Computed values

At the r²SCAN level, the recoil ejection of ZnF from the surface of wz-ZnO(10-10) surface, modified from bare by replacing O with 2 F (6.0 nm⁻²) (Zn at z_top − 0.75 Å (z_top = highest atom), ZnF kicked as one unit along the outward normal with its shared ligands, bonded to the surface via 1 Zn-O, 2 Zn-F and 1 F-Zn, A = 1.34 nm², T = 0 K) shows a length of the Zn-O bond anchoring it to the surface prior to recoil of 1.97 Å, a mean Zn–F anchoring bond length, pre-kick of 1.92 Å, a length of the F-Zn bond anchoring it to the surface prior to recoil of 1.90 Å, a d(Zn-F) within the group, prior to the kick of 1.90 Å, a group Bader charge q_Bader before recoil of 0.68 e and a Bader charge on the kicked Zn atom before the kick of 1.41 e.